At the HSE06 hybrid DFT level, Sr₅PbTe₆ in P3̄1m shows a formation energy of -1.6 eV per atom.

According to MACE-MPA-0 (machine-learned potential), BaIr₂GaSn in P4/nmm has a formation energy of -0.4 eV per atom.